Calculated properties

formula	symmetry	case	theory	remark	total magnetic moment per atom [Bohr magnetons per atom]
(110) tetragonal Zr2CrZn surface	P4/mmm, tetragonal	t_film = 11.5 Å	BEEF-vdW	-	0.38
(001) orthorhombic HfCrAl4 surface	Pmma, orthorhombic	t_film = 13.1 Å	hybrid DFT (HSE06)	-	0.51
(100) monoclinic SrCuNiF6 surface	C2, monoclinic	t_film = 8.1 Å	DFT (r2SCAN)	-	0.33
tetragonal Pt4Co	I4/m, tetragonal	-	TASK	-	0.76
(100) tetragonal Mn2FeCo surface	I4/mmm, tetragonal	t_film = 5.2 Å	hybrid DFT (HSE06)	-	3.20
monoclinic Pt6Ni5Al	C2/m, monoclinic	-	DFT-PBEsol	-	0.35
YIr2O6	P-31m	(11-20) surface, 5.2 Å film	hybrid DFT (HSE06)	not the ground state	0.33
(100) orthorhombic Ni5Ge surface	Cmmm, orthorhombic	t_film = 10.6 Å	hybrid DFT (HSE06)	doubtful: the run may have ended in a false, metastable or unconverged electronic or spin state	0.54
Y2Ni6B	-	(111) film, approximately 9 Å thick, indexed in the ordered unit cell, with Dy on the outermost Y sites	DFT-PBEsol	-	0.52
monoclinic Co2Ni3Al2	C2/m, monoclinic	-	AM05	-	0.42
cubic Cs2InCrI6	Fm-3m, cubic	-	DFT (r2SCAN)	not the ground state	0.30
CuCrS2	R3m	-	DFT-PBEsol	-	0.75
orthorhombic Ca2Co2CuO5	Amm2, orthorhombic	-	DFT-PBEsol	-	0.34
GdCo2B2	-	(101) film, approx. thickness 10 Å, Fe instead of the outermost Co	DFT (r2SCAN)	-	1.59
monoclinic La6IrRhO14	C2/m, monoclinic	-	DFT (LDA)	-	0.05
(10-10) hexagonal FePt2 surface	P-62m, hexagonal	t_film = 12.7 Å	DFT-PBEsol	-	1.30
(001) tetragonal Pd2Ni surface	I4/mmm, tetragonal	t_film = 16.3 Å	DFT (r2SCAN)	-	0.55
TmFe2Si2	I4/mmm	-	MS-B86bl	-	0.66
(100) tetragonal ZrMnGe surface	I4/mmm, tetragonal	t_film = 11.3 Å	r²SCAN+rVV10	-	1.18
tetragonal MnFe2Ni	P4mm, tetragonal	-	hybrid DFT (HSE06)	-	2.48
CuCo2As2O8	P-1	(001) surface, 12.4 Å film	DFT-PBEsol	-	0.54
(100) tetragonal SrCo2Ga2 surface	I4/mmm, tetragonal	t_film = 4.1 Å	r²SCAN+SOC	-	0.65
(010) orthorhombic MnFe3Co2 surface	Cmmm, orthorhombic	t_film = 6.0 Å	hybrid DFT (HSE06)	-	2.65
tetragonal CeCo2Ge2	I4/mmm, tetragonal	-	rMS-RPBEl	-	0.21